Calculations on MgAuIn (space group F-43m, #216) with LDA yield an energy of formation of -0.47 eV per atom.
Calculations on ScLaO3 (space group C2/c) with MACE-MPA-0 (machine-learned potential) yield an energy of formation of -3.67 eV per atom.